Q: What does optPBE-vdW give for LaAuO2 [#13]?
A: The formation energy per atom is -2.35 eV per atom.

Q: What does GGA-PBEsol give for Y2ScAlN4 [#12]?
A: The formation energy per atom is -1.64 eV per atom.

Q: What does r²SCAN give for Mg3NbIr4 [#139]?
A: The formation energy per atom is -0.54 eV per atom.

Task: estimate the r²SCAN result for CoAu2CuSn4 [P3m1].
Answer: formation energy per atom -0.04 eV per atom

Task: estimate the PET-OMAD-S (machine-learned potential) result for BeCd6Te7 [#146].
Answer: formation energy per atom -0.36 eV per atom

Task: estimate the r2SCAN+rVV10 result for Ta5Mo3 [#123] (remark: doubtful: it includes the strain energy of another functional's geometry).
Answer: formation energy per atom -0.17 eV per atom

Task: estimate the PET-OMAD-S (machine-learned potential) result for KNa2Cl3 [#164].
Answer: formation energy per atom -1.87 eV per atom

Q: What does DFT-LDA give for Hf7Ru [#139]?
A: The formation energy per atom is -0.04 eV per atom.

Q: What does SevenNet-0 (machine-learned potential) give for In2Ga5P5Sb2 [#160]?
A: The formation energy per atom is -0.24 eV per atom.

Q: What does r2SCAN+SOC give for Hf5In4Al [#123]?
A: The formation energy per atom is -0.29 eV per atom.

Task: estimate the r²SCAN result for NaAc2FeS6 [Fm-3m].
Answer: formation energy per atom -1.41 eV per atom

Task: estimate the r²SCAN result for Ti3NbCN2 [#44].
Answer: formation energy per atom -1.35 eV per atom

Task: estimate the r²SCAN result for Co2IrNi2Al5 [Amm2] (remark: doubtful: it includes the strain energy of another functional's geometry).
Answer: formation energy per atom -0.67 eV per atom

Task: estimate the MS-B86bl result for MnPt10 [#12] (remark: doubtful: it includes the strain energy of another functional's geometry).
Answer: formation energy per atom -0.17 eV per atom

Q: What does DFT-LDA give for Co2AlCu [#99]?
A: The formation energy per atom is -0.15 eV per atom.

Task: estimate the MACE-MPA-0 (machine-learned potential) result for AgAuSrO2 [#15].
Answer: formation energy per atom -1.26 eV per atom